formula & system & method & remark & C–O distance in the transition state, breaking bond [Å] & transition-state imaginary-mode wavenumber with immobile slab atoms, sign dropped [cm-1] & net atomic Bader charges summed over the adsorbate in the transition state [e] & ZPE correction to the forward barrier [eV] \\
\hline
bond scission of adsorbed CH2CO that gives CH2C* and O* on iridium (100) & - & rev-vdW-DF2 & - & 2.06 & 396 & -0.83 & -0.07 \\
CO2(ads) → CO(ads) + O(ads) over CO-precovered (6.6 per nm²) Al/Co-terminated CoAl(110) & surface cell area 0.91 nm² & rev-vdW-DF2 & the layer rearranges into a higher form than its reference, and a lower one may exist & 1.68 & 349 & -1.28 & -0.03 \\
*CHOH → *CH + *OH on the Al-terminated (100) facet of NiAl & - & rev-vdW-DF2 & - & 1.74 & 167 & -1.76 & -0.05 \\
HCOOH* dissociation into HCO* and OH* on F-precovered Ru(0001) (11.8 F/nm²) & surface cell area 1.02 nm² & rev-vdW-DF2 & the barrier may be too high, as the path starts above the reactants' lowest state & 2.09 & 202 & -0.29 & -0.11 \\